DFT-PBEsol predicts that orthorhombic In2GaAs2Sb (Imm2, #44) has a volume of 28.2 Å³ per atom. PET-OMat-S (machine-learned potential) predicts that Ba4SnPb3S8 (P1) has a bulk modulus of 28 GPa. DFT-PBE gives a (0 0 1) slab of tetragonal lithium indium oxide (I41/amd, #141) (thickness t = 7.0 Å) an ionization energy of 5.27 eV. DFT-HSE06 gives a neutral nitrogen vacancy (site 8 of 8) in monoclinic GeSi5N8 (Pm, #6) (28 atoms per supercell) (remark: doubtful: the run may have ended in a false, metastable or unconverged electronic or spin state) a calculated widest gap near the Fermi level of 2.804 eV, a calculated gap between filled and empty levels of 0.000 eV, a net spin moment of the cell of 0.019 μB and a largest spin moment on one atom of 0.002 μB.